Computed values

| Formula | Symmetry | Case | Theory | Remark | Result |
|---|---|---|---|---|---|
| monoclinic HfO2 | P21/c | interstitial Ti, charge +4 | r²SCAN | such values missed their lab check, which had only other elements; the frozen core may make Hf's shifts 10 to 20% too large | initial-state ΔBE(Hf 4f) vs. defect-free crystal (single atom at r = 2.6 Å from defect center) 1.01 eV; initial-state ΔBE(Hf 4f) vs. defect-free crystal (single atom at r = 2.8 Å from defect center) 0.95 eV; initial-state ΔBE(Hf 4f) vs. defect-free crystal (single atom at r = 3.0 Å from defect center) 0.86 eV; Hf 4f core-electron binding energy shift ΔCEBE referenced to defect-free bulk (initial-state model, mean of 2 atoms at a distance of 3.1 Å from the defect centre) 1.00 eV |
| HZO | Pc | complex formed by hydrogen at an interstitial site and a zirconium monovacancy, polar orthorhombic, layer-by-layer Hf/Zr ordering on (001), defect charge -1 | r²SCAN | such values missed their lab check, which had only other elements | initial-state ΔBE(Hf 4f) vs. defect-free crystal (single atom at r = 3.0 Å from defect center) -0.26 eV; initial-state ΔBE(Hf 4f) vs. defect-free crystal (single atom at r = 3.1 Å from defect center) -0.32 eV; initial-state ΔBE(Hf 4f) vs. defect-free crystal (single atom at r = 3.2 Å from defect center) 0.01 eV; initial-state ΔBE(Hf 4f) vs. defect-free crystal (single atom at r = 3.5 Å from defect center) -0.19 eV; initial-state ΔEB(Zr 3d), defective minus perfect crystal, for a single atom 3.7 Å from the defect centre (lower signed value of 2 site types there) -0.43 eV; Zr 3d BE shift vs. defect-free bulk in the initial-state approximation (single atom 3.7 Å from the defect centre, higher-valued of 2 environments at this distance) -0.08 eV |